Calculated properties

| crystal | space group | system | functional | α(589 nm) [per μm] | maximum theoretical power conversion efficiency (PCE) of a solar absorber layer 50 nm thick [%] | electronic contribution to the relative permittivity at the independent-particle level |
|---|---|---|---|---|---|---|
| MoV<sub>3</sub>O<sub>6</sub> | R3 | gap: own, wavelength: 589, thickness: 50 | r²SCAN with independent particles and r²SCAN's gap | 31.67 | 0.1 | 24.64 |